According to HSE06 ΔSCF on r²SCAN geometries, an In atom (with a share of the trapped electrons; neighbours O at 2.17, 2.20 and 2.31 Å; nearest metal In at 3.01 Å; 1.66 Å from the defect) at an O vacancy (charge 0; the missing O was bonded to 3 In; nearest metals In at 1.7 Å, In at 2.1 Å, In at 2.4 Å, Ga at 2.9 Å and Ga at 3.5 Å) in amorphous InGaZnO4 (cooled at 3 K/ps) (remark: not checked against measurements; a learned potential made the glass) has a core-electron binding energy shift ΔCEBE of In 3d from the In mean in the defect-free film of -0.20 eV.

According to hybrid DFT (HSE06), B on Si's site next to C on N's site in beta-Si3N4 (P63/m) (charge -1, spin 1/2, on the N site with 3 Si at a mean 1.73 Å, about Cs symmetry, nucleus: Si with 3 N at 1.74 to 1.76 Å and 1 C at 1.82 Å, 1.82 Å from the atom with the most spin, mean of 2 alike) has an integrated spin magnetization in the atom's Voronoi volume of 0.027 electrons, an integrated s spin density inside the atomic PAW sphere of -0.004 electrons, a l = 1 component of the spin population in the atom's PAW sphere of -0.002 electrons and an atomic d spin population ρd (PAW sphere) of 0.013 electrons.

At the r²SCAN+rVV10 level, an isolated slab with 6 metal-atom layers built from bulk ferroelectric Pca21 ZrO2 in the (010) orientation (polar axis c, 2×1 cell, bare) (remark: not checked against measurements) shows a tensile (+) or compressive (−) surface stress along the cell's 10.17 Å axis of -1.41 N/m, a surface stress component perpendicular to the 10.17 Å axis (positive in tension) of 0.53 N/m and a magnitude of the shear component of the surface stress along the 10.17 Å axis of 3.00 N/m.

At the rev-vdW-DF2 level, iridium (211) substrate carrying an adsorbed layer of atomic boron (1.09 nm² cell) shows a Φ(θ = 0.9 nm⁻²) of 5.57 eV, an average net Bader charge on each adsorbate at 0.9 nm^-2 of 0.25 e, a Φ(θ = 3.7 nm⁻²) of 5.62 eV, an average net Bader charge on each adsorbate at 3.7 nm^-2 of 0.28 e, a Φ(θ = 5.5 nm⁻²) of 5.58 eV and an average net Bader charge on each adsorbate at 5.5 nm^-2 of 0.32 e.

According to DFT (r2SCAN), interstitial nitrogen neighboring interstitial nitrogen (N_i–N_i) in baddeleyite-type HfO2 (charge +2, on the O site with 3 Hf at 2.04 to 2.14 Å, atom: N with 1 N at 1.22 Å, 1 O at 1.36 Å and 3 Hf at 2.30 to 2.95 Å, part of the defect) has a net Bader charge on N in the ground state of 0.10 e.

According to rev-vdW-DF2, Ru(CH2CHCCH2)(ads) → Ru(ads) + CH2CHCCH2(ads) on Ru(10-15) (remark: this method puts whole depositions too far uphill) has an energy change of the surface reaction, each species adsorbed on its own of -0.01 eV.

At the r²SCAN on r²SCAN+rVV10 geometries level, an F atom (in F3S; bonded to S; one of 3 alike) of reacted SF6 (split into F3S (on N) and 3 × F (on Al)) on bare AlN(10-10) surface (coverage 1.08 per nm²) (remark: other products may be lower) shows a net Bader charge of the fluorine atom in the ground state of -0.67 e and a difference between the highest and lowest initial-state F 1s shifts of like atoms of 0.30 eV.

According to DFT (r2SCAN), a Zn atom (bonded to 4 O; to 5 O without the defect; 2.26 Å from the defect) at an O vacancy holding one H (charge +1; as H on metal; the missing O was bonded to 1 Ga and 3 Zn; nearest metals Ga at 1.7 Å, Zn at 2.1 Å, Zn at 2.1 Å, Zn at 2.3 Å and Ga at 3.0 Å) in a-InGaZnO (In:Ga:Zn = 1:3:2) (remark: such values missed their lab check; a learned potential made the glass) has a nuclear quadrupole coupling constant C_Q of ⁶⁷Zn of -35.8 MHz and an asymmetry parameter of the nuclear quadrupole interaction of 0.82.